{"formula": "PbBeZn2Se4", "sg": "P3m1", "xc": "PBEsol", "V/N [A^3/atom]": 23.9}